Computed values

4H-SiC [P63mc], Ru on Si's site, in its lowest form at each charge | r2SCAN (remark: not checked against measurements) | lowest principal value of the elastic dipole (positive if it expands the crystal) (charge +1, Fermi level at the valence band top) 3.7 eV | middle principal value of the elastic dipole (positive if it expands the crystal) (charge +1, Fermi level at the valence band top) 8.0 eV | highest principal value of the elastic dipole (positive if it expands the crystal) (charge +1, Fermi level at the valence band top) 8.0 eV
HfO2 [Pca21], Ti on Hf's site next to a vacancy of Hf, in the lowest form on its migration path | PBEsol (remark: a rival form or path lies close; not checked against measurements) | lowest principal value of the elastic dipole (positive if it expands the crystal) (charge -4, Fermi level at the valence band top) 4.9 eV | middle principal value of the elastic dipole (positive if it expands the crystal) (charge -4, Fermi level at the valence band top) 11.8 eV | highest principal value of the elastic dipole (positive if it expands the crystal) (charge -4, Fermi level at the valence band top) 15.3 eV
diamond cubic Si [Fd-3m], vacancy of Si next to interstitial F, in its lowest form at each charge | r2SCAN | lowest principal value of the elastic dipole (positive if it expands the crystal) (charge +1, Fermi level at the valence band top) -2.3 eV | middle principal value of the elastic dipole (positive if it expands the crystal) (charge +1, Fermi level at the valence band top) -2.3 eV | highest principal value of the elastic dipole (positive if it expands the crystal) (charge +1, Fermi level at the valence band top) 8.2 eV
wurtzite AlN [P63mc], O on N's site next to a vacancy of N, in its lowest form at each charge | DD-r2SCAN (remark: not checked against measurements) | lowest principal value of the elastic dipole (positive if it expands the crystal) (charge -1, Fermi level at the valence band top) -2.0 eV | middle principal value of the elastic dipole (positive if it expands the crystal) (charge -1, Fermi level at the valence band top) 4.4 eV | highest principal value of the elastic dipole (positive if it expands the crystal) (charge -1, Fermi level at the valence band top) 4.9 eV